## β-Al0.5In0.5GaO3/β-(Al0.75In0.25)2O3 grown on β-Al1.25In0.5Ga0.25O3(001)
a dielectric-dependent hybrid + SOC results
electron barrier from the first layer into the second: 0.803 eV
calculated first layer's gap: 4.789 eV
calculated second layer's gap: 6.082 eV